trigonal In2AlAs2Sb (P3m1) | DFT-PBE | lowest optical phonon at the zone centre (negative if imaginary): 27.92 cm⁻¹
orthorhombic Sc2TiO5 (Cmc2_1) | MACE-MPA-0 (machine-learned potential) | energy of formation: -3.54 eV/atom